Formula	Space group	System	Theory	Remark	Result
ZrSi2	No. 63	B trapped at a vacancy of Zr, B next to 3 Si and 1 Zr, host Si displaced off the lattice sites, including the vacancy's formation, B taken from α-rhombohedral B, removed Zr referred to the pure element	r2SCAN+rVV10 on rescaled r2SCAN geometries	not checked against measurements	E_sol (no ZPE) 4.66 eV
monoclinic HfO2	P21/c	Ca on Hf's site next to interstitial H, net spin 1 μB at charge -2 and 0 μB at charge -3, in a metastable form at charge -2	DFT-HSE06	one charge is never the lowest (negative U); the pair isn't bound at some charges	trap level E_t − E_v (-2/-3) 3.01 eV; trap depth E_c − E_t (-2/-3) 2.71 eV
N on Si's site with added H near the interface of SiO2 on Si(001) (model 3)	-	0.8 Å into the amorphous SiO2 from interface 1	TASK	one site in one model; one charge is only metastable; the passivant doesn't stay bonded at the defect; its rebonding leaves an atom further out short of a bond; its depth differs with its charge; the same calculation in HSE06 missed its lab check	(-1/-2) charge transition level above the Si VBM 2.17 eV
C54 TiSi2(001)/Ru(0001) coincidence interface with W at a substitutional Ti site	-	substituting on the most compressed Ti site, one solute atom per 0.79 nm², matched at 1:3 surface cells, rotated by 29.9°, Ru strained by 2% and 1.4%, with a the shortest axis and c the longest	DFT-r2SCAN	not checked against measurements; an idealized interface, with no sites tried inside the Ru	segregation energy relative to a substitutional site in bulk TiSi2 (negative = favorable segregation) 0.38 eV
a-InGaZnO (In:Ga:Zn = 3:2:1)	-	O atom (bonded to 2 In, 1 Ga and 1 Zn at 1.99 to 2.30 Å), defect-free, quenched sample 3	LAK on r2SCAN geometries	such values missed their lab check; a learned potential made the glass	oxygen-17 quadrupolar coupling C_Q 2.45 MHz
aqueous [Ce(C5H7NO4)(H2O)5]⁺	-	square antiprismatic, doublet, ligand bound by 1 amine N and 2 carboxyl O; ligand, in any protonation state: L-glutamate	ωB97M-V/SMD//B3LYP-D4 with 12 explicit outer waters	-	summed IAO partial charge of the outer waters 0.26 e
beta-Si3N4	P63/m	C on Si's site, net spin 0 μB at charge 0 and 1 μB at charge -1	DFT-HSE06	one charge is never the lowest (negative U)	mass-weighted structural difference ΔQ = (Σ m_i ΔR_i²)^½ between charge states 0 and -1 3.26 amu^½ Å; maximum atomic displacement between charge states 0 and -1 0.49 Å
α-cristobalite SiO2(101) with 4.9 single silanols per nm²	-	band of the Si-O stretch of O bonded to Hf and Si (mixed with the Hf-O stretch of O bonded to Hf and Si; one mode per cell) at the reacting site after the step O-HfCl3* + H2O2 → O-HfCl2(OOH)* + HCl (earlier: HfCl4 binds at O-H and loses Cl as HCl), 1.6 nm² cell	r2SCAN+rVV10	such values missed their lab check in r2SCAN+rVV10; the product may have lower forms	harmonic normal-mode frequency 1021 1/cm; harmonic band position after H → D exchange 1022 1/cm
c-BN:Ge (F-43m) with Ge_N on 3.12% of N sites, 2.7×10²¹ cm⁻³	-	periodic array of neutral dopants, at the undoped r2SCAN lattice, a competing form, site symmetry -43m	DFT-r2SCAN	not checked against measurements	E_rel vs. the preferred configuration of 3m site symmetry 0.15 eV; average first-shell distance around germanium 1.830 Å; deviation of the germanium position from the ideal site 0.00 Å; magnetic moment per dopant atom 1 μ_B
a single Ag adatom on W(110) under 3% of biaxial compression	-	-	transition-state theory on PBEsol with r2SCAN+rVV10's prefactor	not checked against measurements	rate constant k_hop(25 °C) per path, easiest direction 2.1e+08 s⁻¹; rate constant k_hop(100 °C) per path, easiest direction 1e+09 s⁻¹; rate constant k_hop(250 °C) per path, easiest direction 6.6e+09 s⁻¹; rate constant k_hop(400 °C) per path, easiest direction 1.8e+10 s⁻¹
a-InGaZnO (In:Ga:Zn = 3:1:1)	-	O atom (bonded to 3 In and 1 Zn; 3.35 Å from the defect) at an O vacancy (charge 0; the missing O was bonded to 4 In; nearest metals In at 1.8 Å, In at 1.9 Å, In at 2.3 Å, In at 2.8 Å and Zn at 3.8 Å)	DFT-r2SCAN	such values missed their lab check; a learned potential made the glass; the structure isn't a minimum in HSE06; includes a lasting rearrangement of the glass	oxygen-17 quadrupolar coupling C_Q -2.00 MHz; EFG tensor asymmetry 0.62
polar orthorhombic (Pca21) HfO2 with C on 1.56% of the anion sites and compensating vacancies on 1.56% of the O sites	-	stress-free, Hf32CO62 cell, uniform polarization reversal with the polar and spacer layers swapping roles	r2SCAN+rVV10	not checked against measurements; another path to the same state is lower	ΔE_sw (switching barrier) 94.4 meV per formula unit
4H-SiC	P63mc	interstitial Ru, net spin 0 μB at charge 0 and 1 μB at charge -1	HISS	one charge is never the lowest (negative U); this method missed its lab check	acceptor ionization energy (0/-1) 2.57 eV; trap depth E_c − E_t (0/-1) 1.11 eV
Si3H8 on the Si-terminated CoSi2(111) surface bearing 0.7 1,4-diisopropyl-1,4-diazabutadiene ligands per nm²	-	1.49 nm² cell, iPr-dad: 1,4-diisopropyl-1,4-diazabutadiene	RPBE//rev-vdW-DF2	the same calculation in rev-vdW-DF2 missed its lab check on clean surfaces	adsorption energy E_ads (negative = bound) 0.30 eV
a-GaZnO (Ga:Zn = 5:1)	-	Ga atom (bonded to 4 O; 2.94 Å from the defect) at interstitial H (charge -1; as H on metal; nearest metals Ga at 1.5 Å, Zn at 2.1 Å, Ga at 2.5 Å, Ga at 2.8 Å and Ga at 2.9 Å)	HSE06 on r2SCAN geometries	such values missed their lab check; a learned potential made the glass; usually not the lowest form at this charge	NQCC C_Q for Ga-71 -15.7 MHz
reaction chd* → cyclo[CH2CHCHCHCHCH]* + H* on Ru(0001) precovered with 1.3 dmpd per nm²	-	1.59 nm² cell, chd: 1,3-cyclohexadiene, dmpd: 2,4-dimethylpentadienyl	optB88-vdW//rev-vdW-DF2	the same calculation in rev-vdW-DF2 missed its lab check on clean surfaces' barriers; the clean surface's cell may differ in width	E_TS(covered) − E_TS(clean), both relative to the gas phase 0.38 eV
added Ge atom in a-Ru80P20	-	relaxed from the largest voids, mean over sites	DFT-r2SCAN	a learned potential made the glass	Ge Bader charge at the local minimum 0.34 e; volume of the Bader basin of Ge at its resting site 12.0 Å³; magnetic moment of Ge at rest 0 μ_B; separation of the germanium atom from its closest neighbor in the relaxed state 2.38 Å
ZrC	No. 225	point defect B_i, most stable site, B next to 3 C and 1 Zr	DFT-r2SCAN	-	shortest B-C interatomic distance 1.70 Å; shortest B-Zr interatomic distance 2.13 Å; B offset from the nearest ideal Zr position 1.71 Å
rutile GeO2	P42/mnm	Hg on Ge's site, charge 0, spin 1, about D2h symmetry, nucleus: O with 3 Ge at 1.87 to 1.89 Å, 4.37 Å from the atom with the most spin, mean of 2 alike	DFT-HSE06	-	¹⁷O principal hyperfine coupling constant (smallest in magnitude) -3.73 MHz; ¹⁷O HFC principal value A_ii (second largest in magnitude) -3.77 MHz; oxygen-17 hyperfine interaction tensor eigenvalue farthest from zero -11.4 MHz; core-polarisation term of the isotropic ¹⁷O HFCC 1.95 MHz
gas-phase formation of AlH2Cl and BH2Cl from AlHCl2 and BH3 via ligand exchange	-	-	ωB97X-D3(BJ)	-	Δ_rS(298 K, 1 bar) 10.8 J/(mol K); ΔZPE of reaction -1.2 kJ mol⁻¹
α-Al2O3	-	(Ca_Al + N_O) complex, charge +1, spin 1/2, about C1 symmetry, nucleus: O with 3 Al at 1.85 to 2.13 Å, 2.18 Å from the atom with the most spin	r2SCAN on HSE06 geometries	this charge is never the stable one	oxygen-17 quadrupole coupling constant (QCC) 3.44 MHz; net unpaired spin inside the atomic Voronoi polyhedron 0.253 electrons
orthorhombic (Pca2_1) HfO2(111) ferroelectric capacitor with Ru(0001) electrodes at zero bias	-	8 cation planes thick, hcp Ru strained to fit the film, abrupt single-domain model, polarization counted from cubic fluorite	r2SCAN+rVV10	not checked against measurements	through-thickness electric field in the film (positive along P, negative against it) 1.2 MV/cm
Nb3Al	No. 223	free-standing 0.63 nm diameter [111] nanowire, 16 atoms per repeat, as Al4Nb12	PBEsol on rescaled r2SCAN geometries	this method missed its lab check on elements' work functions; partly reconstructed from the ideal cut; counted from a Fermi level inside its gap	electron work function 3.68 eV
NiSi2	No. 225	vacancy-mediated Mo diffusion, on Ni's site, paired with a vacancy of Ni	PBEsol on r2SCAN geometries	the same calculation in r2SCAN missed its lab check; an upper bound	Q at fixed vacancy concentration 2.83 eV
O-covered Pd(111) at a coverage of 15.3 O atoms/nm², starting from the clean surface	-	removal of one surface atom as PdO(g), 0.79 nm² cell	RPBE//r2SCAN+rVV10	not checked against measurements; a rebuilt layer, which a real surface needn't reach; an upper bound; its electronic state is in doubt; r2SCAN+rVV10's magnetism here may be an artefact	E_removal (easiest site found, any ligands from the surface) 3.22 eV
amorphous Mo36Si24O40 (a-Mo36Si24O40)	-	melt-quenched	r2SCAN on PBEsol geometries	its elements have begun to separate, so it may depend on the cell's size; a learned potential made the glass	approximate relative weight of Mo states in the projected DOS at E_F 93 %; approximate relative weight of Si states in the projected DOS at E_F 3 %; approximate relative weight of O states in the projected DOS at E_F 5 %
N-terminated rock-salt TaN(111) / C11b MoSi2(110) junction	-	listed from the bottom up, matched at 7:3 surface cells, strained by up to 2.6%, each crystal's close-packed rows turned from the last one's by 19°	r2SCAN + Landauer transport	this method missed its lab check on sharp joins of pure metals; an idealized interface; a layer is distorted or partly rebuilt; sensitive to the cell, as the crystal has few channels	resistance–area product (RA) 26.5 fΩ m²
Cl/Si(111) with one Cl atop every surface Si atom	-	one impact of a neutral 25 eV Ar atom, incident along the normal, on a line that passes 1.72 Å from Cl 2.1 Å above the top and 1.72 Å from Si at the top, slab at 0 K	r2SCAN molecular dynamics	one trajectory, not a mean	final kinetic energy of the remaining atoms after 702 fs 5.22 eV; potential energy change at the end of the simulation (702 fs) 5.08 eV; energy lost to the surrounding solid (modeled as damping) by the end of the simulation at 702 fs 11.96 eV
aqueous-phase scission of the gallium–phosphorus bond in Ga(OH)2(H2O)-PH2 (a molecular model for GaP) by H3PO4	-	no further explicit waters, etchant at 1 mol/L, a path on which the metal first binds the new group	PBE0-D3(BJ)/SMD//B3LYP-D4	this method missed its lab check; the change with temperature is unreliable; the metal has fewer neighbors than in many solids, so may react far more easily than its film; the metal may hold too few waters; ωB97M-V's barriers on metals are below measured ones	log10 of the per-bond transition state theory rate in s⁻¹ at 80 °C in 1 M etchant 5.6; log10 of the per-bond transition state theory rate in s⁻¹ at 160 °C in 1 M etchant 6.9
excess bromine atom in a-WN	-	in one cell, at the most stable site, with nearby atoms W 2.62, W 2.65, N 2.77, N 2.97, W 2.99, W 3.03, W 3.06, W 3.10, W 3.26, W 3.27 Å away, without zero-point energy	PBEsol on rescaled r2SCAN geometries	not checked against measurements; the glass itself settled at a site, which makes this unsure; a most stable site has a host atom moved to another place, and a lower one may have been missed; a learned potential made the glass	incorporation energy per atom at the most stable site (Br2 gas reference) -0.57 eV
Cu	No. 225	Ni-C pair (Ni on Cu's site and interstitial C), 108-site supercell	DFT-r2SCAN	not checked against measurements; only an order of magnitude, with no vibrational entropy	base-10 logarithm of the mass-action constant for pair formation at 100 °C (dilute solution, concentrations per host atom) 7.9; base-10 logarithm of the mass-action constant for pair formation at 400 °C (dilute solution, concentrations per host atom) 4.7
a shorted capacitor of polar (Pca21) HfO2 (001) between Mo(110) electrodes	-	8 cation planes thick, bcc Mo strained to fit the film, abrupt single-domain model, polarization counted from cubic fluorite, with 1 O added for each outermost cation at its top interface, polarized toward the top interface	LDA on r2SCAN+rVV10 geometries	not checked against measurements; an energy is sensitive to the k-mesh; includes any change in the interface's reconstruction	formation energy of the O-rich interface from the stoichiometric one, referenced to O2 at 0 K without correction -4.53 eV per O added